[transition-state theory on optB88-vdW//r2SCAN+rVV10] a-SiO₂ (4.1 OH/nm²), trimethylaluminium adsorbed on a full inhibitor layer of acetic acid (bound by AcOH + OH* → C2H3O2* + H2O; 3.4 per nm²), less one molecule per cell,, at a gas pressure of 10 Pa, in a 1.45 nm² simulation cell (remark: not checked against measurements; one patch of a glass that a learned potential made; the slab has a lower form; with estimated vibrations): log10 of the fractional coverage of physisorbed or chemisorbed intact molecules in equilibrium with the gas at 250 °C, not counting reactions = -3.5
[transition-state theory on rev-vdW-DF2//r2SCAN+rVV10] amorphous Al2O3 with 7.2 OH per nm², isopropanol adsorbed, 1.11 nm² cell, gas at 10 Pa (remark: not checked against measurements; one patch of a glass that a learned potential made; the slab has a lower form): log10 of the fractional coverage of physisorbed or chemisorbed intact molecules in equilibrium with the gas at 250 °C, not counting reactions = -3.3
[transition-state theory on r2SCAN+rVV10] NiAl(110) (clean surface), H2 adsorbed, at a gas pressure of 10 Pa, in a 0.92 nm² simulation cell (remark: not checked against measurements): log10 of the fractional coverage of physisorbed or chemisorbed intact molecules in equilibrium with the gas at 250 °C, not counting reactions = -9.2
[transition-state theory on ωB97M-V//r2SCAN+rVV10] a-HfO₂ (6.7 OH/nm²), (1,3-cyclohexadiene)(p-cymene)ruthenium adsorbed, at a gas pressure of 10 Pa, in a 1.19 nm² simulation cell (remark: not checked against measurements; one patch of a glass that a learned potential made): log10 of the fractional coverage of physisorbed or chemisorbed intact molecules in equilibrium with the gas at 250 °C, not counting reactions = -0.3
[transition-state theory on r2SCAN+rVV10] a-Si₃N₄ slab terminated by NH₂ (4.3 nm⁻²) and NH (4.3 nm⁻²), MoO2Cl2 adsorbed on a full inhibitor layer of trichloro(propyl)silane (bound by Si(nPr)Cl3 + H* → SiC3H7Cl2* + HCl; 2.6 per nm²), at a gas pressure of 10 Pa, in a 1.16 nm² simulation cell (remark: not checked against measurements; one patch of a glass that a learned potential made; the slab has a lower form; with estimated vibrations): log10 of the fractional coverage of physisorbed or chemisorbed intact molecules in equilibrium with the gas at 400 °C, not counting reactions = -9.2
[transition-state theory on rev-vdW-DF2//r2SCAN+rVV10] TiN(100) (clean surface), MoO2Cl2 adsorbed on a full inhibitor layer of trichloro(propyl)silane (bound by Si(nPr)Cl3 → SiC3H7Cl2* + Cl*; 1.7 per nm²), at a gas pressure of 10 Pa, in a 1.78 nm² simulation cell (remark: not checked against measurements; with estimated vibrations): log10 of the fractional coverage of physisorbed or chemisorbed intact molecules in equilibrium with the gas at 400 °C, not counting reactions = 0.0
[transition-state theory on rev-vdW-DF2//r2SCAN+rVV10] Si(100)-(2×1), with one H on each dimer atom, MoCl5 adsorbed on a full inhibitor layer of butylphosphonic acid (bound by BuPO3H2 + H* → PC4H10O3* + H2; 5.1 per nm²), less one molecule per cell,, 1.18 nm² cell, gas at 10 Pa (remark: not checked against measurements; with estimated vibrations): log10 of the fractional coverage of physisorbed or chemisorbed intact molecules in equilibrium with the gas at 400 °C, not counting reactions = -8.8
[transition-state theory on optB88-vdW//r2SCAN+rVV10] hydroxylated monoclinic ZrO2(-111), with 4.5 bridging OH per nm², trichloro(cyclopentadienyl)hafnium adsorbed, 1.33 nm² cell, gas at 10 Pa (remark: not checked against measurements; includes a rearrangement of the surface): log10 of the fractional coverage of physisorbed or chemisorbed intact molecules in equilibrium with the gas at 250 °C, not counting reactions = 0.0